Task: estimate the RPBE on r2SCAN geometries result for Pd dissolved in molybdenum mononitride (MoN) in No. 62 (rich limits set by the pure elements or spontaneous vacancies, ignoring other compounds) (remark: not checked against measurements; the perfect host can distort, which makes this less sure; this route is in doubt).
Answer: activation energy for interstitial diffusion at equilibrium under Mo-rich conditions, referenced to the most stable site 6.85 eV and activation energy for interstitial diffusion at equilibrium under N-rich conditions, referenced to the most stable site 7.29 eV